We ran r2SCAN with spin-orbit coupling, by independent particles and with the shift to HSE06's gap on Cs8Cd9Te15 in Cm (gap: HSE06, wavelength: 589, thickness: 500) (remark: rough) and found that its absorption coefficient α at λ = 589 nm (SOC included) is 2.09 per μm.